Computed values

When cubic Be₃WN₄ (space group P-43m, no. 215) is calculated with r2SCAN, the G is 119 GPa and the elastic modulus is 297 GPa.
When a (111)-oriented surface of orthorhombic Ni₂Th₇N₅ (space group Cmmm, no. 65) (spin-paired calculation) is calculated with r2SCAN, the surface formation energy is 1.18 J/m^2.
We ran r2SCAN on rhombohedral LuFe₂CrO₆ (space group R3, no. 146) and found that its maximum atomic magnetic moment μ_max is 3.77 μB, its J_s is 0.33 T and its lowest energy among non-FM spin configurations, referenced to FM is -228 meV per magnetic atom.
When triclinic Ca₂TiSe₄ (space group P1, no. 1) is calculated with r2SCAN, the formation energy from the elements is -1.80 eV atom⁻¹.
We ran r2SCAN on the (110) surface of Ti2MnC2H (space group P4/nmm) and found that its workfunction is 4.28 eV.
We ran r2SCAN on rhombohedral Mn₂Co₄Ga (space group R-3m, no. 166) and found that its formation energy from the elements is -0.18 eV atom⁻¹.
When tetragonal YCoGe (space group P4/nmm, no. 129) is calculated with r2SCAN, the compression modulus is 89 GPa.
When Ti2Mn3Al (space group C2/m) is calculated with r2SCAN, the compression modulus is 71 GPa.